## hafnium osmium germanide HfOsGe (P-62m, hexagonal)
LAK results
remark: not checked against measurements; the lattice has imaginary phonons at 295 K in one or more functionals
ρ₀λ product along a (constant mean free path approximation): 39.0 ×10⁻¹⁶ Ω m²
ρ₀λ product along c (constant mean free path approximation): 7.39 ×10⁻¹⁶ Ω m²
direction-averaged ρ₀λ product (constant mean free path approximation): 16.1 ×10⁻¹⁶ Ω m²

## bare monoclinic HfO2(001), surface Hf atom (bonded to 4 O, and to 2 O of the adsorbate; 0.8 Å below the adsorbate-free surface's top heavy atom) beside reacted H2O2 (split into HO2 (on Hf) and H (on O)), coverage 0.95 per nm²
PBEsol ΔSCF on r²SCAN+rVV10 geometries results
remark: its lab check passed, but had no case like this; the surface is metastable, as it has a lower form; other products may be lower; less sure for a transition metal in a compound
binding energy offset of the hafnium 4f7/2 photoemission peak from the substrate's own peak: -0.11 eV

## Si dangling bond (backed by three C) with B in place of the Si near the interface of SiO2 on the polar faces of 4H-SiC (model 3), 0.7 Å inside 4H-SiC from interface 1, SiO2/4H-SiC on the (0001) Si face
HISS results
remark: one site in one model; not checked against measurements
passivation reaction energy (negative if exothermic) exchanging atoms with α-rhombohedral B and Si (Fermi level at mid-gap of 4H-SiC): -0.26 eV

## hydroxylated α-Al2O3(0001), with 15.3 bridging OH per nm², reaction O-H* + TiCp(NMe2)3 → O-Ti(C5H5)(NMe2)2* + HNMe2 (first ligand exchange), 1.37 nm² cell
r²SCAN+rVV10 results
saddle-point distance R(H···N) of the bond formed in the reaction: 1.28 Å
saddle-point distance R(Ti···O) of the bond formed in the reaction: 2.18 Å
saddle-point distance R(O···H) of the bond broken in the reaction: 1.21 Å
saddle-point distance R(Ti···N) of the bond broken in the reaction: 2.14 Å
lower limit on ν_i of the TS imaginary mode: 653 1/cm

## W (Pm-3n), C migration by the interstitial mechanism, under 1 bar each of CH4 and H2, as if the solution stayed dilute and no compound formed
r²SCAN + harmonic transition-state theory results
remark: this method missed its lab check on diffusivities
common logarithm of the permeability coefficient in atoms per metre per second at 100 °C: -21.7
common logarithm of the permeability coefficient in atoms per metre per second at 400 °C: 0.4
common logarithm of the permeability coefficient in atoms per metre per second at 800 °C: 10.9

## SiH3CH3* → CH3* + SiH3* on Mo3Si(110) with Si termination and a PF3 precoverage of 3.7 per nm², supercell area of 1.35 nm²
harmonic transition-state theory on optB88-vdW//rev-vdW-DF2 results
remark: the same calculation in rev-vdW-DF2 missed its lab check on clean surfaces' barriers; the layer rearranges into a higher form than its reference, and a lower one may exist
log10 k_f(200 °C) in s⁻¹: -0.1
log10 k_f(300 °C) in s⁻¹: 2.1
log10 k_f(400 °C) in s⁻¹: 3.7
lg(k_rev/s⁻¹) at 300 °C, site-normalised, unit coverages: 4.9
decadic logarithm of the reactive sticking coefficient at 300 °C in the absence of blocking by the layer: -8.0

## the reaction BH3* → BH2* + H* on Ru(0001) precovered with 11.8 O per nm², 1.02 nm² cell
RPBE//rev-vdW-DF2 results
remark: any barrier to entering the layer is left out
E_TS relative to the gas-phase reactant: -0.61 eV

## amorphous Ga-Zn oxide (Ga:Zn = 5:1), Zn atom (bonded to 4 O and 1 H; to 5 O without the defect; 1.93 Å from the defect) at an O vacancy with one H 3.9 Å away (charge -1; as H on metal; the missing O was bonded to 2 Ga and 2 Zn; the metals nearest to the vacant site are Ga at 1.4 Å, Ga at 1.7 Å, Ga at 2.1 Å, Ga at 3.0 Å and Ga at 3.6 Å)
r²SCAN results
remark: such values missed their lab check; a learned potential made the glass; metals trap two of the electrons
⁶⁷Zn quadrupolar coupling constant C_Q: -12.1 MHz
asymmetry parameter η of the electric field gradient tensor: 0.79

## AlMe2Cl adsorbed on bare diamond(100), with symmetric dimers (2×1), 0.99 intact molecules per nm²
ωB97M-V//r²SCAN+rVV10 results
remark: the same calculation in r2SCAN+rVV10 missed its lab check; partly dissociated, with a bond stretched by over 18%; counts from the monomer, though the vapour can be largely dimers; at best metastable, as a reacted form is lower in r2SCAN+rVV10
ΔE_ads (negative means binding): -1.44 eV

## A-lanthanum sesquioxide, vacant oxygen site (Va_O), charge -2, spin 1, on the O site with 4 La at a mean 2.39 Å, about C3v symmetry, nucleus: O with 4 La at 2.35 to 2.48 Å, 8.49 Å from the atom with the most spin
HSE results
¹⁷O A-tensor eigenvalue of smallest magnitude: 2.25 MHz
¹⁷O principal hyperfine coupling constant (middle by magnitude): 2.25 MHz
¹⁷O HFC principal value A_ii (greatest in magnitude): 2.75 MHz
core correction A_1c to the ¹⁷O Fermi-contact hyperfine coupling: -0.07 MHz

## reaction Ir(MeCp)(chd)* + O* → Ir(MeCp)* + cyclo[CH(O)CHCH2CH2CHCH]* on Ir(100), chd: 1,3-cyclohexadiene
harmonic transition-state theory on RPBE//rev-vdW-DF2 results
remark: an adsorbate's ring lies on the surface, and has nearly left its metal; the path may rise further; the barrier may be far too high, as the path may not begin at the reactant's lowest pose; only an estimate, as no saddle converged
200 °C forward rate constant per site at unit coverages, log10(k/s⁻¹): -3.3
300 °C forward rate constant per site at unit coverages, log10(k/s⁻¹): -0.5
400 °C forward rate constant per site at unit coverages, log10(k/s⁻¹): 1.5

## AlN:O (P63mc, [O] = 1.3×10²¹ cm⁻³, 2.78% of N sites), periodically repeated neutral dopants, lattice constants fixed at the undoped r2SCAN values, no SOC
r²SCAN results
remark: the same calculation in HSE06 missed its lab check; the sampled k-points may miss some valleys
optical band gap widening (undoped host, same electron concentration, jellium background): 0.934 eV
electron optical effective mass (undoped host, same electron concentration, jellium background): 0.496 mₑ
bare plasma frequency ω_p of the dopant-free host with equally many electrons in jellium: 1.93 eV

## amorphous ternary oxide containing gallium and zinc in a mole ratio of 1 to 5, O atom (bonded to 4 Zn; 2.39 Å from the defect) at an O vacancy holding two H (charge 0; as two H on metals; the missing O was bonded to 1 Ga and 3 Zn; nearest metals Ga at 1.6 Å, Zn at 2.1 Å, Zn at 2.2 Å, Zn at 3.0 Å and Zn at 3.5 Å)
r²SCAN results
remark: such values missed their lab check; a learned potential made the glass; includes a lasting rearrangement of the glass
¹⁷O quadrupole coupling constant (C_Q): -1.17 MHz
asymmetry parameter η of the electric field gradient tensor: 0.59

## step HCOOH* → COOH* + H* on hfac-precovered Rh(111) (1.3 hfac/nm²), 1.57 nm² cell, hfac: hexafluoroacetylacetonate
RPBE//rev-vdW-DF2 results
remark: not checked against measurements
reaction energy E_rxn, non-interacting separate adsorbates: -0.45 eV

## amorphous In2O3, In atom (bonded to 5 O; 2.33 Å from the defect) at an O vacancy with one H 3.3 Å away (charge -1; as H on metal; the missing O was bonded to 3 In; the metals nearest to the vacant site are In at 1.4 Å, In at 1.9 Å, In at 2.3 Å, In at 3.1 Å and In at 3.8 Å)
r²SCAN results
remark: such values missed their lab check, which had only other elements; a learned potential made the glass; metals trap two of the electrons, and in HSE06 such forms are almost never as stable as charge +1
¹¹⁵In C_Q: -229 MHz
asymmetry parameter η of the electric field gradient tensor: 0.80

## bare cubic TaN(100), distorted, surface N atom (bonded to H and Ta; 1.7 Å above the adsorbate-free surface's top heavy atom) beside reacted H2Se (split into HSe (on Ta) and H (on N)), coverage 0.65 per nm²
r²SCAN+rVV10 results
remark: the thin slab distorts; the surface is metastable, as it has a lower form; other products may be lower
internuclear distance of the nitrogen-hydrogen bond: 1.01 Å
internuclear distance of the nitrogen-tantalum bond: 1.76 Å

## short-circuited stack of SrO-terminated SrRuO3(001) bottom electrode, tetragonal P4mm BaTiO3 (001) film and Pd(001) top electrode, 17 cation planes terminated by TiO2, cubic perovskite SrRuO3 and fcc Pd electrodes strained to the film, abrupt, single domain, P pointing away from the top electrode after spontaneous back-switching from the opposite direction
r²SCAN+rVV10 results
remark: not checked against measurements; sensitive to spin; a band edge is near the Fermi level in r2SCAN+rVV10, so carriers may spill into the film
out-of-plane electric field in the film (negative when opposite to the polarization): -0.9 MV/cm

## amorphous SiO2 with a surface OH density of 4.1 nm⁻², band of the antisymmetric C-H stretch of CH3 bonded to C (4 modes per cell) at the reacting site before the step O-H* + (O)2Hf(NEtMe)2* → (O)3Hf(NEtMe)* + HNEtMe (earlier: Hf(NEtMe)4 binds at O-H and loses NEtMe as HNEtMe, then the grafted group loses NEtMe as HNEtMe to another O-H), 1.5 nm² surface cell
rev-vdW-DF2 results
remark: such values missed their lab check in r2SCAN+rVV10; one small patch, and a learned potential made the glass
ω_harm (intensity-weighted mean): 3014 1/cm

## gallium monoarsenide (GaAs), defect pair of substitutional magnesium on the gallium site and a vacant arsenic site (Mg_Ga–Va_As), charge 0, atom: Mg with 3 As at 2.60 to 2.64 Å and 1 Ga at 3.15 Å, part of the defect
r²SCAN results
net Bader charge on Mg in the ground state: 1.48 e

## transition state for the gas-phase protolysis reaction AlH2(CH3) + H2 → AlH3 + CH4, singlet PES
ωB97X-D3(BJ) results
breaking Al–C bond length: 2.13 Å
Al-C Mayer bond order (breaking bond): 0.66
d(H–H) of the breaking bond: 1.06 Å
breaking H···H Mayer bond order: 0.39
incipient Al–H bond distance: 1.74 Å
BO_Mayer(Al–H) of the forming bond: 0.49

## Pb-substituted 3C-SiC (F-43m) at a doping level of 1.5×10²¹ atoms/cm³ (3.12% of C lattice positions), periodically repeated neutral dopants, lattice constants fixed at the undoped r2SCAN values, no SOC
r²SCAN results
remark: not checked against measurements; the valence band edge is ill-defined
calculated second-lowest gap impurity band, mean position relative to the valence band maximum: 0.99 eV
calculated lower edge of the second-lowest in-gap impurity band relative to the valence band maximum: 0.85 eV
calculated highest energy of the second in-gap impurity band from the bottom above the top of the valence band: 1.21 eV
filling of the second-lowest impurity band in the gap: 100 %
on-site Pb contribution to the second-lowest impurity band in the forbidden gap: 31 %
share on Pb's neighbours of the second-lowest impurity band in the gap: 20 %

## HfZrO4 (Pc), N on O's site next to Ta on Hf's site, polar orthorhombic phase, Hf and Zr in alternate (001) planes, charge -1, spin 1/2, on the O site with 2 Hf and 2 Zr at a mean 2.19 Å, about C1 symmetry, nucleus: Zr with 6 O at 2.07 to 2.28 Å and 1 N at 2.09 Å, 3.42 Å from the atom with the most spin
HSE results
remark: not checked against measurements
⁹¹Zr quadrupole coupling constant C_Q: 28.7 MHz
η_Q: 0.60

## H-terminated Si(111) (one H per surface Si atom), etch step (*Si)3SiH + Br(g) → (*Si)3Si• + HBr(g) (Br• taking H), cell area 1.15 nm²
r²SCAN+rVV10 results
remark: not checked against measurements; the product is barely a minimum; without the halogen atom's spin-orbit coupling
final-state energy relative to the separated reactants (products still adsorbed): -0.81 eV

## gaseous ZrClBr2, name: dibromochlorozirconium
binary-encounter-Bethe (BEB) theory on G0W0 levels//ωB97X-D3(BJ) results
remark: not checked against measurements
electron-impact ionisation rate coefficient for Maxwellian electrons at kT = 2 eV: 5.8e-16 m³/s
electron-impact ionisation rate coefficient for Maxwellian electrons at kT = 3 eV: 4.6e-15 m³/s
electron-impact ionisation rate coefficient for Maxwellian electrons at kT = 5 eV: 2.8e-14 m³/s
electron-impact ionisation rate coefficient for Maxwellian electrons at kT = 10 eV: 1.3e-13 m³/s

## V2N (No. 162), Au substitutional on N, lowest-energy inequivalent site, rich limits bounded by the elemental phases or spontaneous vacancy formation, competing compounds not considered
optB86b-vdW on r²SCAN geometries results
remark: not checked against measurements
defect formation energy of dissolved Au, V-rich chemical potentials, bulk Au reference: 4.74 eV
defect formation energy of dissolved Au, N-rich chemical potentials, bulk Au reference: 8.02 eV

## SiH3CH3(ads) → CH3(ads) + SiH3(ads) on iPr-dad-precovered Co/Si-terminated CoSi(100) (0.6 iPr-dad per nm²), 1.56 nm² cell, iPr-dad: 1,4-diisopropyl-1,4-diazabutadiene
r²SCAN+rVV10//rev-vdW-DF2 results
remark: the same calculation in rev-vdW-DF2 missed its lab check on clean surfaces' barriers; the barrier may be too high, as the path starts above the reactants' lowest state; the slab's lower magnetic state isn't used
E_TS relative to the gas-phase reactant: -0.03 eV

## bare Pd(111), C atom (in C2H5; bonded to 3 H and C) of the adsorbed product of the step ZnEt2 → ZnEt* + Et*, coverage 0.95 per nm²
r²SCAN ΔSCF on r²SCAN+rVV10 geometries results
remark: not checked against measurements; the product may have lower forms
C 1s core-level shift vs. C bonded to 3 H and C in gaseous DEZ (adsorbate-free surface work function added): -1.28 eV
initial-state part of the C 1s shift (relative to C bonded to 3 H and C in gaseous ZnEt2, after adding the adsorbate-free surface's work function): 1.15 eV
final-state (screening) part of the C 1s shift (relative to C bonded to 3 H and C in gaseous ZnEt2, after adding the adsorbate-free surface's work function): -2.43 eV

## the reaction cyclo[CH2CH2CH2CH2CH2CH2]* → cyclo[CH2CH2CH2CH2CH2CH]* + H* on Pt(111)
harmonic transition-state theory on rev-vdW-DF2 results
remark: this method missed its lab check on barriers
log10 k_f(200 °C) in s⁻¹: 6.6
log10 k_f(300 °C) in s⁻¹: 7.7
log10 k_f(400 °C) in s⁻¹: 8.5
lg(k_rev/s⁻¹) at 300 °C, site-normalised, unit coverages: 6.4
log10 of the reaction probability per gas-surface collision at 300 °C: -1.1

## amorphous 1:3:6 indium-gallium-zinc oxide, O atom (of those within 4 Å) whose 1s level changes most at an O vacancy (charge 0)
LAK with a full core hole on r²SCAN geometries results
remark: such values missed their lab check; a learned potential made the glass; some sites may ionize in a larger cell; some sites include a lasting rearrangement of the glass
mean E_onset at the O K edge (9 sites bonded to 1 Ga + 3 Zn, threshold 0.25 Mb, broadening 1 eV, calibrated to expt. ZnO peak): 531.97 eV
mean O K-edge absorption onset over the 5 sites bonded to 1 In, 1 Ga and 2 Zn (cross-section threshold 0.25 Mb, 1 eV broadening, calibrated to the measured ZnO peak): 531.91 eV
mean E_onset at the O K edge (3 sites bonded to 1 In + 3 Zn, threshold 0.25 Mb, broadening 1 eV, calibrated to expt. ZnO peak): 531.56 eV
mean O K-edge centroid energy for 33 sites (528–548 eV window, 1 eV broadening, calibrated against the experimental ZnO peak): 538.56 eV
lowest of 33 site-resolved oxygen K-edge absorption centroids (taken from 528 to 548 eV, spectra broadened by 1 eV and calibrated to the experimental ZnO peak): 538.11 eV
centroid energy E_c of the O K-edge X-ray absorption spectrum (integration window 528–548 eV, 1 eV broadening, measured ZnO peak as energy calibrant, largest value for 33 sites): 539.24 eV

## 4H-carborundum, defect pair of substitutional boron on the carbon site and substitutional magnesium on the silicon site (B_C–Mg_Si), minimum-energy configuration at every charge state
r²SCAN results
remark: the pair may not be bound; one charge would lose its carrier to a band; not checked against measurements
(−2/−3) thermodynamic transition level above the valence band edge: 2.64 eV
pressure coefficient of the (-2/-3) charge transition level with respect to the valence band edge: 5 meV/GPa
linear pressure coefficient of E_CBM − ε(-2/-3): -2 meV/GPa

## polar orthorhombic HfO2 (S.G. 29, Pca21), 1.56% O site vacancies, uncompensated, lattice-matched to the (001) plane of the polar phase at 0% biaxial strain, in its own lowest-energy orientation, Hf32O63 supercell
LDA results
remark: not checked against measurements
smallest of the three pseudocubic lattice parameters: 4.976 Å
intermediate pseudocubic lattice constant: 4.987 Å
longest pseudocubic axis: 5.181 Å

## amorphous In-Ga-Zn oxide (In:Ga:Zn = 1:1:4), Zn atom (bonded to 4 O; 3.70 Å from the defect) at an O vacancy holding two H (charge +2; as one H on metal and a hydroxyl; the missing O was bonded to 1 In, 1 Ga and 2 Zn; nearest metals Ga at 1.9 Å, Zn at 2.0 Å, In at 2.6 Å, Ga at 3.3 Å and Zn at 3.5 Å)
r²SCAN results
remark: such values missed their lab check; a learned potential made the glass; the structure isn't a minimum in HSE06
⁶⁷Zn quadrupolar coupling constant C_Q: 35.9 MHz
asymmetry parameter η of the electric field gradient tensor: 0.48